Sc$_{4}$RhPd$_{5}$ [C2/m] by DFT-r2SCAN -> states at the Fermi level per eV per atom of its element (Sc 3d) 0.56, states at the Fermi level per eV per atom of its element (Rh 4d) 0.31, states at the Fermi level per eV per atom of its element (Pd 4d) 0.13
Ba$_{3}$Mg$_{2}$Ag$_{4}$ [C2/m] by DFT-r2SCAN -> states at the Fermi level per eV per atom of its element (Ba 5d) 1.08, states at the Fermi level per eV per atom of its element (Ag 4d) 0.031
Co2IrGa3 [P4/mmm] by DFT-r2SCAN -> states at the Fermi level per eV per atom of its element (Co 3d) 0.41, states at the Fermi level per eV per atom of its element (Ir 5d) 0.20, states at the Fermi level per eV per atom of its element (Ga 4s) 0.013, states at the Fermi level per eV per atom of its element (Ga 4p) 0.10
Au$_{2}$Ga$_{2}$Bi [I4/mmm] by DFT-r2SCAN -> states at the Fermi level per eV per atom of its element (Au 5d) 0.11, states at the Fermi level per eV per atom of its element (Ga 4s) 0.14, states at the Fermi level per eV per atom of its element (Ga 4p) 0.25, states at the Fermi level per eV per atom of its element (Bi 6s) 0.029, states at the Fermi level per eV per atom of its element (Bi 6p) 0.60
HfNi9Al2 [P4/mmm] by DFT-r2SCAN -> states at the Fermi level per eV per atom of its element (Hf 5d) 0.18, states at the Fermi level per eV per atom of its element (Ni 3d) 0.68, states at the Fermi level per eV per atom of its element (Al 3p) 0.10
Zr$_{4}$RuRh$_{3}$ [I4/mmm] by DFT-r2SCAN -> states at the Fermi level per eV per atom of its element (Zr 4d) 0.76, states at the Fermi level per eV per atom of its element (Ru 4d) 0.47, states at the Fermi level per eV per atom of its element (Rh 4d) 0.69
Ce$_{3}$Pt$_{4}$ [R-3] by DFT-r2SCAN -> states at the Fermi level per eV per atom of its element (Ce 5d) 0.67, states at the Fermi level per eV per atom of its element (Ce 4f) 1.91, states at the Fermi level per eV per atom of its element (Pt 5d) 0.13
Zr$_{3}$IrAl$_{3}$Si$_{2}$ [P-62m] by DFT-r2SCAN -> states at the Fermi level per eV per atom of its element (Zr 4d) 1.09, states at the Fermi level per eV per atom of its element (Ir 5d) 0.40, states at the Fermi level per eV per atom of its element (Al 3p) 0.19, states at the Fermi level per eV per atom of its element (Si 3p) 0.12
CaMgSn$_{6}$ [P4/mmm] by DFT-r2SCAN -> states at the Fermi level per eV per atom of its element (Ca 3d) 0.29, states at the Fermi level per eV per atom of its element (Sn 5s) 0.044, states at the Fermi level per eV per atom of its element (Sn 5p) 0.31
BaRuZnP [P4/nmm] by DFT-r2SCAN -> states at the Fermi level per eV per atom of its element (Ba 5d) 0.63, states at the Fermi level per eV per atom of its element (Ru 4d) 0.48, states at the Fermi level per eV per atom of its element (Zn 3d) 0.005, states at the Fermi level per eV per atom of its element (P 3p) 0.15
RbSnGeTe3 [Cmcm] by r2SCAN+rVV10 -> states at the Fermi level per eV per atom of its element (Sn 5s) 0.085, states at the Fermi level per eV per atom of its element (Sn 5p) 0.037, states at the Fermi level per eV per atom of its element (Ge 4s) 0.15, states at the Fermi level per eV per atom of its element (Ge 4p) 0.069, states at the Fermi level per eV per atom of its element (Te 5s) 0.007, states at the Fermi level per eV per atom of its element (Te 5p) 0.20
Ti$_{2}$NbC$_{2}$ [C2/c] by DFT-r2SCAN -> states at the Fermi level per eV per atom of its element (Ti 3d) 0.66, states at the Fermi level per eV per atom of its element (Nb 4d) 0.62, states at the Fermi level per eV per atom of its element (C 2p) 0.10
Ta8Pt [Fmmm] by DFT-r2SCAN -> states at the Fermi level per eV per atom of its element (Ta 5d) 0.76, states at the Fermi level per eV per atom of its element (Pt 5d) 0.30
ScRu$_{2}$Al$_{2}$ [P4/mbm] by DFT-r2SCAN -> states at the Fermi level per eV per atom of its element (Sc 3d) 0.39, states at the Fermi level per eV per atom of its element (Ru 4d) 0.43, states at the Fermi level per eV per atom of its element (Al 3p) 0.14
Pd$_{7}$SnSi$_{2}$ [I4/mmm] by DFT-r2SCAN -> states at the Fermi level per eV per atom of its element (Pd 4d) 0.18, states at the Fermi level per eV per atom of its element (Sn 5s) 0.059, states at the Fermi level per eV per atom of its element (Sn 5p) 0.43, states at the Fermi level per eV per atom of its element (Si 3p) 0.33
Ba$_{2}$NiSn$_{6}$ [P-3m1] by DFT-r2SCAN -> states at the Fermi level per eV per atom of its element (Ba 5d) 0.22, states at the Fermi level per eV per atom of its element (Ni 3d) 0.40, states at the Fermi level per eV per atom of its element (Sn 5s) 0.057, states at the Fermi level per eV per atom of its element (Sn 5p) 0.35
NbPN$_{3}$ [Amm2] by DFT-r2SCAN -> states at the Fermi level per eV per atom of its element (Nb 4d) 0.59, states at the Fermi level per eV per atom of its element (P 3p) 0.018, states at the Fermi level per eV per atom of its element (N 2p) 0.022
YCoBN [P4/nmm] by DFT-r2SCAN -> states at the Fermi level per eV per atom of its element (Y 4d) 0.15, states at the Fermi level per eV per atom of its element (Co 3d) 0.66, states at the Fermi level per eV per atom of its element (B 2p) 0.051, states at the Fermi level per eV per atom of its element (N 2p) 0.027
InSnP$_{14}$ [Pnma] by DFT-r2SCAN -> states at the Fermi level per eV per atom of its element (In 5s) 0.49, states at the Fermi level per eV per atom of its element (In 5p) 0.22, states at the Fermi level per eV per atom of its element (Sn 5s) 0.012, states at the Fermi level per eV per atom of its element (Sn 5p) 0.37, states at the Fermi level per eV per atom of its element (P 3p) 0.23
TaVAl$_{2}$ [P4/mmm] by DFT-r2SCAN -> states at the Fermi level per eV per atom of its element (Ta 5d) 0.44, states at the Fermi level per eV per atom of its element (V 3d) 0.70, states at the Fermi level per eV per atom of its element (Al 3p) 0.11
La$_{2}$Pd$_{4}$CuSi$_{3}$ [P-4m2] by DFT-r2SCAN -> states at the Fermi level per eV per atom of its element (La 5d) 0.68, states at the Fermi level per eV per atom of its element (La 4f) 0.079, states at the Fermi level per eV per atom of its element (Pd 4d) 0.26, states at the Fermi level per eV per atom of its element (Cu 3d) 0.14, states at the Fermi level per eV per atom of its element (Si 3p) 0.53
CuZr$_{4}$Se$_{8}$ [F-43m] by DFT-r2SCAN -> states at the Fermi level per eV per atom of its element (Cu 3d) 0.041, states at the Fermi level per eV per atom of its element (Zr 4d) 0.79, states at the Fermi level per eV per atom of its element (Se 4p) 0.077
La$_{2}$CoCu$_{3}$As$_{4}$ [P-4m2] by DFT-r2SCAN -> states at the Fermi level per eV per atom of its element (La 5d) 0.25, states at the Fermi level per eV per atom of its element (La 4f) 0.10, states at the Fermi level per eV per atom of its element (Co 3d) 1.17, states at the Fermi level per eV per atom of its element (Cu 3d) 0.095, states at the Fermi level per eV per atom of its element (As 4s) 0.024, states at the Fermi level per eV per atom of its element (As 4p) 0.27
Cu$_{7}$Sn [Fm-3m] by DFT-r2SCAN -> states at the Fermi level per eV per atom of its element (Cu 3d) 0.073, states at the Fermi level per eV per atom of its element (Sn 5s) 0.050, states at the Fermi level per eV per atom of its element (Sn 5p) 0.36
Sc$_{2}$NiPdGa$_{4}$ [Amm2] by DFT-r2SCAN -> states at the Fermi level per eV per atom of its element (Sc 3d) 0.69, states at the Fermi level per eV per atom of its element (Ni 3d) 0.35, states at the Fermi level per eV per atom of its element (Pd 4d) 0.14, states at the Fermi level per eV per atom of its element (Ga 4s) 0.023, states at the Fermi level per eV per atom of its element (Ga 4p) 0.24
Ti$_{4}$Zn$_{3}$Sn [Pmma] by DFT-r2SCAN -> states at the Fermi level per eV per atom of its element (Ti 3d) 0.74, states at the Fermi level per eV per atom of its element (Zn 3d) 0.012, states at the Fermi level per eV per atom of its element (Sn 5s) 0.005, states at the Fermi level per eV per atom of its element (Sn 5p) 0.099
VO$_{2}$Te [C2/m] by r2SCAN+U -> states at the Fermi level per eV per atom of its element (V 3d) 0.51, states at the Fermi level per eV per atom of its element (O 2p) 0.055, states at the Fermi level per eV per atom of its element (Te 5s) 0.023, states at the Fermi level per eV per atom of its element (Te 5p) 0.54
CaY$_{5}$Mg$_{6}$ [Immm] by DFT-r2SCAN -> states at the Fermi level per eV per atom of its element (Ca 3d) 0.58, states at the Fermi level per eV per atom of its element (Y 4d) 1.26
Sc$_{4}$MgRhCu$_{2}$ [R-3m] by DFT-r2SCAN -> states at the Fermi level per eV per atom of its element (Sc 3d) 0.89, states at the Fermi level per eV per atom of its element (Rh 4d) 0.21, states at the Fermi level per eV per atom of its element (Cu 3d) 0.13
CaIr$_{2}$P [I4$_{1}$/amd] by DFT-r2SCAN -> states at the Fermi level per eV per atom of its element (Ca 3d) 0.089, states at the Fermi level per eV per atom of its element (Ir 5d) 0.21, states at the Fermi level per eV per atom of its element (P 3p) 0.13
YIr$_{6}$Ge$_{3}$Si [P-6m2] by DFT-r2SCAN -> states at the Fermi level per eV per atom of its element (Y 4d) 0.22, states at the Fermi level per eV per atom of its element (Ir 5d) 0.44, states at the Fermi level per eV per atom of its element (Ge 4s) 0.021, states at the Fermi level per eV per atom of its element (Ge 4p) 0.11, states at the Fermi level per eV per atom of its element (Si 3p) 0.11
CuAl [P6/mmm] by DFT-r2SCAN -> states at the Fermi level per eV per atom of its element (Cu 3d) 0.11, states at the Fermi level per eV per atom of its element (Al 3p) 0.36